| Crystal | Space group | Case | Functional | Remark | Result |
|---|---|---|---|---|---|
| diamond cubic Si | Fd-3m | Al on Si's site next to a vacancy of Si, charge 0, spin 1/2, about C2h symmetry, nucleus: Si with 4 Si at 2.35 to 2.36 Å, 3.96 Å from the atom with the most spin, mean of 4 alike | DD-PBE0 on HSE06 geometries | sensitive to the k-mesh | net spin on the atom (in its Voronoi cell) 0.020 electrons |
| baddeleyite-type hafnium(IV) oxide | - | interstitial copper atom (Cu_i), charge +2, spin 1/2, about Ci symmetry, nucleus: Hf with 7 O at 2.04 to 2.23 Å and 1 Cu at 2.55 Å, 2.55 Å from the atom with the most spin, mean of 2 alike | hybrid DFT (HSE06) | - | net spin on the atom (in its Voronoi cell) -0.005 electrons; net d spin on the atom (in its PAW sphere) -0.004 electrons |
| 4H-carborundum | P63mc | vacancy–nitrogen complex (VSi–NC), 4H polytype, charge -2, spin 1/2, on the hexagonal site of C and the quasi-cubic site of Si, about C1 symmetry, nucleus: Si with 4 C at 1.83 to 1.90 Å, 1.83 Å from the atom with the most spin, the lower in isotropic coupling's size of 2 such | r²SCAN on HSE06 geometries | - | net spin on the atom (in its Voronoi cell) 0.006 electrons |